Computed values

When tetragonal AgGaSn in I4mm, no. 107 (constrained to the CuGaSn lattice) is calculated with DFT (PBEsol), the average DOS within approximately ±0.2 eV of the Fermi level is 0.363 states/eV per atom and the Fermi velocity averaged over the Fermi surface is 12.00 10⁵ m/s.

When orthorhombic Ga5AlP3As3 in Pmm2, no. 25 is calculated with HSE06@PBE, the theoretical lowest direct band-gap energy E_dir is 2.084 eV.

We ran DFT (PBE) on trigonal Cu2AgSn2 in P3m1, no. 156 and found that its theoretical bandgap is 0.00 eV.

When monoclinic magnesium titanate in C2/c, no. 15 is calculated with DFT (PBEsol) (remark: doubtful), the direction-averaged hole mass mh (harmonic mean) is 2.961 m0.

When a sheet of SnSSe is calculated with DFT (PBE), the average nearest-neighbor distance ⟨dNN⟩ is 2.657 Å, the thickness between the outermost atoms is 3.075 Å, the a-axis lattice constant is 3.784 Å and the mean Sn-site bond distance (CN = 6) is 2.672 Å.

We ran DFT (PBE) on orthorhombic W2MoO9 in Cmmm, no. 65 and found that its a-axis lattice constant is 7.460 Å, its length of lattice vector b is 12.89 Å, its cell parameter along the c axis is 3.829 Å, its calculated density is 5.480 g/cm3, its average nearest-neighbor distance ⟨dNN⟩ is 1.915 Å and its d_min(O–first shell) is 1.912 Å.

When orthorhombic Nb2VN3 in Immm, no. 71 (P = 3 GPa) is calculated with DFT (PBEsol), the cell volume per atom is 9.8 Å³/atom.

We ran DFT (PBEsol) on rhombohedral ordered Mg3As1.5P0.5 in R-3m, no. 166 and found that its formation energy from the elements is -0.45 eV per atom.

We ran DFT (PBEsol) on orthorhombic Fe2Co2PtNi in Amm2, no. 38 (-1.2% isotropic strain within the (010) plane) and found that its net magnetization is 1.57 μ_B/atom.

When tetragonal ordered Cd0.5Zn0.5Se in P-4m2, no. 115 (+1% isotropic strain within the (001) plane) is calculated with Stillinger-Weber (force field), the E(ε) − E(0) is 1.614 meV atom⁻¹ and the mean in-plane stress σ∥ (positive = tensile) is 1.016 GPa.

We ran r²SCAN+SOC on a sheet of GeBi2Te4 (strained +2% along both in-plane axes) and found that its E(ε) − E(0) is 5.795 meV atom⁻¹ and its mean in-plane 2D stress (positive = tensile) is 1.923 N/m.

When Ru4Ge3Si in R3 is calculated with HSE06 hybrid DFT (remark: doubtful: the step to a band edge, which was taken from another method's bands, may not hold here), the theoretical lowest direct band-gap energy E_dir is 0.630 eV.

When monoclinic TaAlAs in C2, no. 5 is calculated with PET-OMat-S (machine-learned potential) (remark: without LO-TO splitting), the ω_max(Γ) is 383 cm-1.

When trigonal CrFeCN in P3m1, no. 156 (-0.8% isotropic strain within the (0001) plane) is calculated with DFT (PBE), the cell volume per atom is 9.6 Å³/atom.

When SnC in P3m1 is calculated with DFT-LDA, the theoretical bandgap is 0.76 eV.

We ran DFT (PBEsol) on tetragonal Pb2ZrHfO6 in P4/mmm, no. 123 (remark: doubtful) and found that its direction-averaged hole mass mh (harmonic mean) is 0.463 m0.

When monoclinic FeIrPtNi in P2/m, no. 10 is calculated with DFT-LDA (remark: not the ground state), the net magnetization is 0.90 μ_B/atom.

When trigonal CoAgAl in P3m1, no. 156 (constrained to the CoCuAl lattice) is calculated with WC, the net magnetization is 0.22 μ_B/atom.

When orthorhombic ordered W0.5Mo0.5O3 in Amm2, no. 38 (P = 6 GPa) is calculated with DFT (PBEsol) (remark: doubtful), the direction-averaged hole mass mh (harmonic mean) is 1.565 m0.

We ran rev-vdW-DF2 on orthorhombic HfIr3Rh3As4 in Amm2, no. 38 (-2% isotropic strain within the (100) plane) and found that its average DOS within approximately ±0.4 eV of the Fermi level is 0.526 states/eV per atom, its E(ε) − E(0) is 7.826 meV atom⁻¹ and its mean in-plane stress σ∥ (positive = tensile) is -4.156 GPa.

We ran DFT-LDA on Pb2ZrNbO6 in P4/mmm (at 12 GPa) and found that its cell volume per atom is 12.8 Å³/atom.

When CdInAlO4 in R3m (on the lattice of MgInAlO4) is calculated with SevenNet-0 (machine-learned potential) (remark: without LO-TO splitting), the ω_max(Γ) is 798 cm-1.

When a sheet of Ca2SnSe6O is calculated with DFT (PBE) (remark: doubtful), the IP is 6.02 eV.

We ran r2SCAN meta-GGA on ScGaAl2N4 in Pm and found that its cell volume per atom is 11.6 Å³/atom.

When trigonal InGaAlSb3 in P3m1, no. 156 (+1.5% axial strain in the [1-100] direction) is calculated with r2SCAN meta-GGA, the E(ε) − E(0) is 1.639 meV atom⁻¹ and the uniaxial stress (+ tensile, − compressive) is 1.125 GPa.

When orthorhombic Hf3CN2 in Immm, no. 71 is calculated with DFT (PBEsol), the calculated density is 13.70 g/cm3, the average nearest-neighbor distance ⟨dNN⟩ is 2.256 Å, the a-axis lattice constant is 3.207 Å, the length of lattice vector b is 4.522 Å, the cell parameter along the c axis is 9.622 Å and the mean Hf-site bond distance (CN = 6) is 2.266 Å.

When monoclinic ordered Ge1.5Si1.5N4 in Pm, no. 6 (-1.5% (100) biaxial strain, out-of-plane dimension fixed) is calculated with DFT (PBEsol), the theoretical bandgap is 3.58 eV.

We ran DFT (PBE) on hexagonal Ti2P4Te in P-6m2, no. 187 and found that its formation energy from the elements is 0.02 eV per atom.

When orthorhombic FeCoTe2 in Imm2, no. 44 is calculated with DFT (PBEsol), the formation energy from the elements is -0.06 eV per atom.

We ran r2SCAN meta-GGA on Nb5Pt3Si8 in Pm and found that its formation energy from the elements is -0.48 eV per atom.

We ran GFN1-xTB (tight binding) on W3MoSe8 in Imm2 (-0.5% biaxial strain in the (001) plane) and found that its theoretical lowest direct band-gap energy E_dir is 1.449 eV.

When cubic CaLaAl2O6 in Fm-3m, no. 225 is calculated with DFT (PBE), the lowest ω_opt(Γ) (< 0 if imaginary) is -32.61 cm-1.